With HSE06 hybrid DFT, we obtain for interstitial Ag in wurtzite CdS [P63mc] a distance from the Ag atom to its nearest neighbour, S (charge +1) of 2.65 Å.